MACE-MPA-0 (machine-learned potential) gives Y4Bi3Sb (space group Pm-3m, No. 221) ([110], [001] shear strain component = +4.5%) (remark: without LO-TO splitting) a highest zone-center phonon of 149 cm⁻¹.
vdW-DF-cx predicts that hexagonal nickel monoselenide (+1% (11-20) biaxial strain) has a density of states within about 0.2 eV of the Fermi level of 0.674 states/eV per atom, an energy relative to the unstrained cell of 1.161 meV/atom and a mean in-plane stress, positive in tension of 1.152 GPa.
non-SCC DFTB (tight binding) gives beta-trisilicon tetranitride (space group P6_3/m, No. 176) a bulk modulus of 315 GPa. In the lab, it shows a bulk modulus of 236 GPa (β).
DFT (PBE) gives MgZnO2 (space group P4/mmm) (-0.75% biaxial strain in the (100) plane) (remark: without LO-TO splitting) a highest zone-center phonon of 497 cm⁻¹.
HSE06@PBE predicts that SrLaGaO4 (space group I4mm) (+1% biaxial strain in the (110) plane) has a calculated band gap of 5.24 eV.
WC predicts that MnMoN2 (space group P-6m2, No. 187) (remark: not the ground state) has a magnetic moment of 0.71 μB per atom.
DFT (r2SCAN) gives Cs2AgCrCl6 (space group P-3m1, No. 164) a largest spin moment on one atom of 2.831 μB.
PET-OMAD-S+D3(BJ) (machine-learned potential) gives Ga2TeSe (space group P-6m2) a volume of 25.5 Å³ per atom.